crystal  symmetry  case  theory  remark  result
wurtzite GaN  P6<sub>3</sub>mc, #186  H–Mn defect pair (H<sub>i</sub>–Mn<sub>Ga</sub>), net spin moment: 4 μB for charge +1, 5 μB for charge 0  HISS + one-dimensional multiphonon theory with HSE06 coupling  from an extrapolated curve; such values missed their lab check badly, and real capture can be far faster  hole capture cross-section σ<sub>p</sub> at room temperature via direct multiphonon emission, defect charge q = 0 before capture 6e-15 cm²
α-quartz SiO<sub>2</sub>  P3<sub>2</sub>21, #154  C–As defect pair (C<sub>O</sub>–As<sub>Si</sub>), net spin moment: 0 μB for charge +1, 1 μB for charge 0  HSE06 + one-dimensional multiphonon theory  it has rearranged away from the named sites; the same atoms are lower as another defect; depends on where the coupling is taken; such values missed their lab check badly, and real capture can be far faster  hole capture cross-section σ<sub>p</sub> at room temperature via direct multiphonon emission, defect charge q = 0 before capture 3.9e-21 cm²; hole capture cross-section σ<sub>p</sub> at 150 K via direct multiphonon emission, defect charge q = 0 before capture 1.9e-21 cm²; hole capture cross-section σ<sub>p</sub> at 450 K via direct multiphonon emission, defect charge q = 0 before capture 1.1e-20 cm²; nonradiative hole capture coefficient at room temperature, direct multiphonon emission, for a centre initially in charge state 0 2.2e-14 cm³/s; activation energy of the hole capture cross section near 300 K for charge state 0 0.05 eV
2H-WSe<sub>2</sub>  -  Cl substitutional on Se, net spin moment: 0 μB for charge +1, 1 μB for charge 0  HSE06 + one-dimensional multiphonon theory  such values missed their lab check badly, and real capture can be far faster  hole capture cross-section σ<sub>p</sub> at room temperature via direct multiphonon emission, defect charge q = 0 before capture 1.8e-24 cm²; hole capture cross-section σ<sub>p</sub> at 450 K via direct multiphonon emission, defect charge q = 0 before capture 2.5e-22 cm²; nonradiative hole capture coefficient at room temperature, direct multiphonon emission, for a centre initially in charge state 0 2.4e-17 cm³/s
monoclinic ZrO<sub>2</sub>  -  Cu substitutional on Zr, net spin moment: 1 μB for charge -2, 0 μB for charge -3  DD-r²SCAN + one-dimensional multiphonon theory with HSE06 coupling  such values missed their lab check badly, and real capture can be far faster  direct nonradiative multiphonon electron capture cross section at room temperature, initial charge state -2 1.1e-19 cm²
wurtzite AlN  P6<sub>3</sub>mc, #186  Mn substitutional on Al, net spin moment: 3 μB for charge +1, 4 μB for charge 0  HSE06 + one-dimensional multiphonon theory  from an extrapolated curve; other routes probably dominate; such values missed their lab check badly, and real capture can be far faster  hole capture cross-section σ<sub>p</sub> at room temperature via direct multiphonon emission, defect charge q = 0 before capture 5.7e-19 cm²; hole capture cross-section σ<sub>p</sub> at 150 K via direct multiphonon emission, defect charge q = 0 before capture 7.1e-19 cm²; hole capture cross-section σ<sub>p</sub> at 450 K via direct multiphonon emission, defect charge q = 0 before capture 6e-19 cm²; nonradiative hole capture coefficient at room temperature, direct multiphonon emission, for a centre initially in charge state 0 5.3e-12 cm³/s; activation energy of the hole capture cross section near 300 K for charge state 0 0.00 eV
4H-SiC  P63mc  B on C's site next to Mg on Si's site, on the quasi-cubic site of C and the quasi-cubic site of Si, net spin 2 μB at charge +1 and 1 μB at charge 0, in a metastable form at charge 0  HISS + one-dimensional multiphonon theory with HSE06 coupling  one charge is never the lowest (negative U); from an extrapolated curve; other routes probably dominate; such values missed their lab check badly, and real capture can be far faster  direct nonradiative multiphonon electron capture cross section at room temperature, initial charge state +1 5.8e-17 cm²
wurtzite ZnO  P63mc  Os on Zn's site, net spin 1 μB at charge +3 and 0 μB at charge +2  r²SCAN + one-dimensional multiphonon theory with HSE06 coupling  the carrier changes its orbital on the way; other routes probably dominate; the repulsion is overstated; such values missed their lab check badly, and real capture can be far faster  hole capture cross-section σ<sub>p</sub> at room temperature via direct multiphonon emission, defect charge q = +2 before capture 1.6e-23 cm²
Ga1 In1 O4 Zn1  P2/m, #10  Zn–Ga defect pair (Zn<sub>Ga</sub>–Ga<sub>Zn</sub>), ordered cations, spin moment of 1 μB in the +1 charge state and 0 μB in the 0 charge state, with the +1 state in a metastable geometry  HISS + one-dimensional multiphonon theory with HSE06 coupling  other routes probably dominate; such values missed their lab check badly, and real capture can be far faster  direct nonradiative multiphonon electron capture cross section at room temperature, initial charge state +1 1.8e-24 cm²
bixbyite In<sub>2</sub>O<sub>3</sub>  Ia-3, #206  vacancy–Mg defect pair (V<sub>In</sub>–Mg<sub>In</sub>), on In bonded to 6 O at 2.18 Å on average and In bonded to 6 O at 2.19 Å on average, magnetization 4 μB per cell at charge +2 and 3 μB per cell at charge +1  DD-r²SCAN + one-dimensional multiphonon theory with HSE06 coupling  the same atoms are lower as another defect; the host also self-traps holes; the repulsion is overstated; such values missed their lab check badly, and real capture can be far faster  hole capture cross-section σ<sub>p</sub> at room temperature via direct multiphonon emission, defect charge q = +1 before capture 3.2e-21 cm²
zinc-blende AlAs  F-43m  vacancy of Al, net spin 2 μB at charge +1 and 3 μB at charge 0, in a metastable form at charge +1  HSE06 + one-dimensional multiphonon theory  the same atoms are lower as another defect; may be a broken-symmetry spin state; the spin is unsure; such values missed their lab check badly, and real capture can be far faster  hole capture cross-section σ<sub>p</sub> at room temperature via direct multiphonon emission, defect charge q = 0 before capture 2.6e-15 cm²; hole capture cross-section σ<sub>p</sub> at 150 K via direct multiphonon emission, defect charge q = 0 before capture 1.6e-15 cm²; hole capture cross-section σ<sub>p</sub> at 450 K via direct multiphonon emission, defect charge q = 0 before capture 2.8e-15 cm²; nonradiative hole capture coefficient at room temperature, direct multiphonon emission, for a centre initially in charge state 0 3.1e-08 cm³/s; activation energy of the hole capture cross section near 300 K for charge state 0 0.01 eV
o-HfO<sub>2</sub>  Pca2<sub>1</sub>, #29  Al substitutional on Hf, net spin moment: 1 μB for charge 0, 0 μB for charge -1  HISS + one-dimensional multiphonon theory with HSE06 coupling  the same atoms are lower as another defect; near or past the s-wave limit, so it only shows fast capture; such values missed their lab check badly, and real capture can be far faster  hole capture cross-section σ<sub>p</sub> at room temperature via direct multiphonon emission, defect charge q = -1 before capture 3.5e-13 cm²
β-Ga<sub>2</sub>O<sub>3</sub>  -  Rh substitutional on Ga, Ga site with 6 O ligands, mean bond length 2.00 Å, net spin moment 1 μB when the charge is +1 and 0 μB when it is 0  DD-r²SCAN + one-dimensional multiphonon theory with HSE06 coupling  the host also self-traps holes; such values missed their lab check badly, and real capture can be far faster  hole capture cross-section σ<sub>p</sub> at room temperature via direct multiphonon emission, defect charge q = 0 before capture 5.8e-20 cm²
Mg1 O1  Fm-3m, #225  Pd substitutional on Mg, net spin moment: 1 μB for charge +1, 2 μB for charge 0  HSE06 + one-dimensional multiphonon theory  from an extrapolated curve; other routes probably dominate; such values missed their lab check badly, and real capture can be far faster  hole capture cross-section σ<sub>p</sub> at room temperature via direct multiphonon emission, defect charge q = 0 before capture 1.7e-20 cm²; hole capture cross-section σ<sub>p</sub> at 150 K via direct multiphonon emission, defect charge q = 0 before capture 2e-20 cm²; hole capture cross-section σ<sub>p</sub> at 450 K via direct multiphonon emission, defect charge q = 0 before capture 2e-20 cm²; nonradiative hole capture coefficient at room temperature, direct multiphonon emission, for a centre initially in charge state 0 1.4e-13 cm³/s; activation energy of the hole capture cross section near 300 K for charge state 0 0.00 eV
hexagonal La2O3  P-3m1  Co on La's site, net spin 4 μB at charge 0 and 3 μB at charge -1  HSE06 + one-dimensional multiphonon theory  the host also self-traps holes; from an extrapolated curve; other routes probably dominate; such values missed their lab check badly, and real capture can be far faster  hole capture cross-section σ<sub>p</sub> at room temperature via direct multiphonon emission, defect charge q = -1 before capture 5.3e-17 cm²; hole capture cross-section σ<sub>p</sub> at 150 K via direct multiphonon emission, defect charge q = -1 before capture 3.6e-17 cm²; hole capture cross-section σ<sub>p</sub> at 450 K via direct multiphonon emission, defect charge q = -1 before capture 8e-17 cm²; nonradiative hole capture coefficient at room temperature, direct multiphonon emission, for a centre initially in charge state -1 4.1e-10 cm³/s; activation energy of the hole capture cross section near 300 K for charge state -1 0.03 eV
diamond cubic Si  Fd-3m  C on Si's site next to interstitial Cl, net spin 1 μB at charge 0 and 0 μB at charge -1, in a metastable form at charge -1  r²SCAN + one-dimensional multiphonon theory with HSE06 coupling  one charge would lose its carrier to a band; such values missed their lab check badly, and real capture can be far faster  direct nonradiative multiphonon electron capture cross section at room temperature, initial charge state 0 1.2e-16 cm²
corundum (Al<sub>2</sub>O<sub>3</sub>)  -  H–Zn defect pair (H<sub>i</sub>–Zn<sub>Al</sub>), spin magnetic moments of 0 and 1 μB in charge states 0 and -1, respectively, metastable in charge state 0  HISS + one-dimensional multiphonon theory with HSE06 coupling  one charge is never the lowest (negative U); one vibration describes it poorly; from an extrapolated curve; such values missed their lab check badly, and real capture can be far faster  direct nonradiative multiphonon electron capture cross section at room temperature, initial charge state 0 2.1e-18 cm²
zinc-blende GaAs  F-43m  Os on Ga's site, net spin 0 μB at charge +1 and 1 μB at charge 0  HISS + one-dimensional multiphonon theory with HSE06 coupling  other routes probably dominate; such values missed their lab check badly, and real capture can be far faster  hole capture cross-section σ<sub>p</sub> at room temperature via direct multiphonon emission, defect charge q = 0 before capture 1.6e-22 cm²
sphalerite ZnTe  -  Cl substitutional on Te, net spin moment: 1 μB for charge 0, 0 μB for charge -1  HSE06 + one-dimensional multiphonon theory  one charge is never the lowest (negative U); one vibration describes it poorly; other routes probably dominate; such values missed their lab check badly, and real capture can be far faster  hole capture cross-section σ<sub>p</sub> at room temperature via direct multiphonon emission, defect charge q = -1 before capture 7.3e-23 cm²; hole capture cross-section σ<sub>p</sub> at 450 K via direct multiphonon emission, defect charge q = -1 before capture 3.1e-21 cm²; nonradiative hole capture coefficient at room temperature, direct multiphonon emission, for a centre initially in charge state -1 1e-15 cm³/s; activation energy of the hole capture cross section near 300 K for charge state -1 0.24 eV
Hf1 O4 Zr1  Pc, #7  H–F defect pair (H<sub>i</sub>–F<sub>O</sub>), on the O sublattice with 1 Hf and 2 Zr neighbours, average bond length 2.11 Å, total magnetization 1 μB for q = +1 and 0 μB for q = 0, in a metastable structure at q = +1  HISS + one-dimensional multiphonon theory with HSE06 coupling  one charge is never the lowest (negative U); the host also self-traps holes; depends on where the coupling is taken; such values missed their lab check badly, and real capture can be far faster  hole capture cross-section σ<sub>p</sub> at room temperature via direct multiphonon emission, defect charge q = 0 before capture 6.3e-16 cm²
β-Si3N4  P63/m  Si on N's site next to interstitial H, on the N site with 3 Si neighbours at a mean 1.73 Å, net spin 0 μB at charge +2 and 1 μB at charge +1, in a metastable form at charge +1  DD-r²SCAN + one-dimensional multiphonon theory with HSE06 coupling  one charge is never the lowest (negative U); the pair isn't bound at some charges; other routes probably dominate; depends on where the coupling is taken; such values missed their lab check badly, and real capture can be far faster  direct nonradiative multiphonon electron capture cross section at room temperature, initial charge state +2 2.4e-24 cm²
B1 N1  F-43m, #216  interstitial N, net spin moment: 1 μB for charge 0, 0 μB for charge -1  HSE06 + one-dimensional multiphonon theory  the carrier changes its orbital on the way; from an extrapolated curve; other routes probably dominate; such values missed their lab check badly, and real capture can be far faster  hole capture cross-section σ<sub>p</sub> at room temperature via direct multiphonon emission, defect charge q = -1 before capture 1.9e-22 cm²; hole capture cross-section σ<sub>p</sub> at 150 K via direct multiphonon emission, defect charge q = -1 before capture 3.1e-22 cm²; hole capture cross-section σ<sub>p</sub> at 450 K via direct multiphonon emission, defect charge q = -1 before capture 2.3e-22 cm²; nonradiative hole capture coefficient at room temperature, direct multiphonon emission, for a centre initially in charge state -1 2.1e-15 cm³/s; activation energy of the hole capture cross section near 300 K for charge state -1 -0.01 eV
zinc blende InP  -  Rh substitutional on In, net spin moment: 0 μB for charge +2, 1 μB for charge +1  DD-r²SCAN + one-dimensional multiphonon theory with HSE06 coupling  such values missed their lab check badly, and real capture can be far faster  hole capture cross-section σ<sub>p</sub> at room temperature via direct multiphonon emission, defect charge q = +1 before capture 2.5e-15 cm²
Hf1 O4 Si1  I4<sub>1</sub>/amd, #141  F substitutional on O, net spin moment: 1 μB for charge 0, 0 μB for charge -1  DD-r²SCAN + one-dimensional multiphonon theory with HSE06 coupling  one charge is never the lowest (negative U); such values missed their lab check badly, and real capture can be far faster  direct nonradiative multiphonon electron capture cross section at room temperature, initial charge state 0 4.7e-16 cm²
alpha-quartz GeO<sub>2</sub>  P3<sub>1</sub>21, #152  Hf substitutional on Ge, net spin moment: 1 μB for charge +1, 0 μB for charge 0  DD-r²SCAN + one-dimensional multiphonon theory with HSE06 coupling  the carrier changes its orbital on the way; from an extrapolated curve; near or past the s-wave limit, so it only shows fast capture; such values missed their lab check badly, and real capture can be far faster  hole capture cross-section σ<sub>p</sub> at room temperature via direct multiphonon emission, defect charge q = 0 before capture 1.2e-14 cm²